{"compound": "α-cristobalite SiO2(101) with 4.9 single silanols per nm²", "system": "band of the scissor of CH2 bonded to two C (one mode per cell) at the reacting site after the step O-H* + Ru(EtCp)(dmpd) → O-Ru(EtCp)* + Hdmpd (dmpd = 2,4-dimethylpentadienyl), 1.6 nm² cell", "method": "PBEsol", "remark": "not checked against measurements; the product may have lower forms; rough, from few k-points", "infrared band strength per cell, summed over the two in-plane axes [km/mol]": 6.1}
{"compound": "(2×1) phase of H-covered Si(001)", "system": "band of the bend of SiH bonded to Ge and two Si (2 modes per cell) at the reacting site after the step H* + H* → H2(g) (with one atom from each of two neighbouring top atoms that aren't dimerised (SiH-H and GeH-H); each site atom also has an outer H), in-plane cell area of 2.4 nm²", "method": "r2SCAN+rVV10", "remark": "not checked against measurements; this method's intensities are noisy on Si and Ge, and weak ones by twofold or more; the product may have lower forms", "IR intensity per cell with the field normal to the surface [km/mol]": 0.1}